Mg3 Pb1 S2 Se2 (Cmmm)
functional: PET-OMat-S (machine-learned potential)
Hill shear modulus: 32.55 GPa
E_VRH: 82.65 GPa
Poisson's ratio (Voigt–Reuss–Hill average): 0.269
polycrystalline longitudinal elastic wave velocity vl: 4.660 km s⁻¹
vt (polycrystal): 2.618 km s⁻¹
Debye temperature from elastic constants: 309.8 K

4H-SiC (P63mc), started as P63mc (form 1)
functional: DFT (PBEsol)
computed bandgap: 2.12 eV
lab value: band gap 3.26 eV (4H, 300 K)